| compound | symmetry | system | method | remark | surface formation energy [J m-2] |
|---|---|---|---|---|---|
| AuCu2Sn | Ama2, #40 | (100) surface, 8.7 Å film | GGA-PBE | doubtful: it includes the strain energy of another functional's geometry | 0.66 |
| FeCoB | Fmmm, #69 | (110) surface, 7.1 Å film | r2SCAN+rVV10 | doubtful: it includes the strain energy of another functional's geometry | 2.95 |
| MgZnSe2 | P6_3mc, #186 | (10-10) surface, 7.2 Å film | DFT-LDA | doubtful: it includes the strain energy of another functional's geometry | 0.62 |
| MoRu | P-6m2, #187 | (11-20) surface, 6.8 Å film | optB88-vdW | doubtful: it includes the strain energy of another functional's geometry | 2.82 |